Computed values

Q: What does transition-state theory with Eckart tunneling on r²SCAN-D4//ωB97X-D3(BJ) give for the gas-phase formation of GeCl2(OCH3)2 and HCl from GeCl3OCH3 and CH3OH by protonolysis (remark: the same calculation in ωB97M-V missed its lab check on rates)?
A: The log10 rate constant (cm3 molecule-1 s-1, 100 °C, high-P limit) is -22.0, the log10 rate constant (cm3 molecule-1 s-1, 200 °C, high-P limit) is -20.6, the log10 rate constant (cm3 molecule-1 s-1, 300 °C, high-P limit) is -19.6 and the log10 rate constant (cm3 molecule-1 s-1, 400 °C, high-P limit) is -18.9.

Q: What does r²SCAN+rVV10//rev-vdW-DF2 give for SiH2I adsorbed on Si-terminated NbSi2(10-12) precovered with 16.9 Nb per nm² (slab cell with a surface area of 1.53 nm²) (remark: the same calculation in rev-vdW-DF2 missed its lab check on clean surfaces; an adsorbed state may be short-lived; the layer has a lower arrangement that the search missed; the layer is metastable)?
A: The E_f [SiH4(g)/HI(g)/H2(g) reference] is -3.31 eV.

Task: estimate the optB88-vdW on rev-vdW-DF2 geometries result for an ordered monolayer of the carboxylic acid C13H26O2 (R-COOH → RCOO* + ½ H2, R = dodecyl) on bare (0001)-oriented rhenium surface (areal density 4.36 nm⁻², 2-molecule supercell) (remark: not checked against measurements; noisy by about 0.05 eV).
Answer: work function Φ of the uncoated substrate 5.26 eV

Q: What does r2SCAN meta-GGA give for an O atom (bonded to 3 In at 2.09 to 2.18 Å) in amorphous In-Ga-Zn-O (In:Ga:Zn = 10:1:1) (non-defective cell, melt-quench realization 6) (remark: such values missed their lab check; a learned potential made the glass)?
A: The ¹⁷O NMR quadrupolar coupling parameter C_Q is 2.49 MHz and the asymmetry ηQ of the quadrupole coupling tensor is 0.72.